Simulation summary

RuAl (CsCl prototype), Σ3 (111)[11̄0] symmetric tilt grain boundary, Si on Al site, 1 solute atom per 0.62 nm²; RPBE (remark: not checked against measurements; the fracture surfaces are metastable); Rice-Wang change in the work of separation per solute atom (negative if embrittling) (solute at its most stable site on either fracture surface): -0.48 eV